DFT results

orthorhombic Fe1 Mn1 Ni1 Pd1 in Pmmm, no. 47
functional: r2SCAN
magnetic moment: 2.07 μB/atom